Computed values

Crystal & Space group & Case & Theory & Remark & Result \\
\hline
Sr2NiCuSb2 (strontium nickel copper antimonide) & P-6m2, No. 187 & under biaxial strain of +1.2% in the (0001) plane & LDA & - & average DOS within approximately ±0.2 eV of the Fermi level 0.622 states/eV per atom; E(ε) − E(0) 3.391 meV per atom; mean in-plane stress (negative in compression) 1.982 GPa \\
BaPt3Ge2 (barium platinum germanide) & P6/mmm, No. 191 & - & LAK & doubtful & average DOS within approximately ±0.2 eV of the Fermi level 0.520 states/eV per atom \\
intermetallic Ir2Rh2Cu & Cm, No. 8 & - & r2SCAN+SOC & - & average DOS within approximately ±0.2 eV of the Fermi level 0.967 states/eV per atom \\
ordered Ta0.75Nb0.25N & P-6m2, No. 187 & - & GGA-PBEsol & - & average DOS within approximately ±0.2 eV of the Fermi level 0.058 states/eV per atom; G_H 251.0 GPa; E_VRH 610.2 GPa; elastic tensor component C11 658.9 GPa; elastic tensor component C12 215.7 GPa; elastic tensor component C13 156.8 GPa \\
ZrTaSi (zirconium tantalum silicide) & Imma, No. 74 & - & r²SCAN & - & average DOS within approximately ±0.2 eV of the Fermi level 0.654 states/eV per atom; free-carrier plasma energy averaged over all directions 4.091 eV; ρ_0λ averaged over transport directions 13.43 10⁻¹⁶ Ω m² \\
intermetallic VCo2Zn & P4/mmm, No. 123 & - & LDA & - & average DOS within approximately ±0.2 eV of the Fermi level 1.253 states/eV per atom; avg. Fermi velocity v_F 1.602 10⁵ m/s \\
intermetallic InSn2 & Fmmm, No. 69 & - & GGA-PBEsol & - & average DOS within approximately ±0.2 eV of the Fermi level 0.502 states/eV per atom; avg. Fermi velocity v_F 11.96 10⁵ m/s \\
intermetallic Sr2Rh3Sn & R-3m, No. 166 & - & HSE & - & average DOS within approximately ±0.2 eV of the Fermi level 0.399 states/eV per atom \\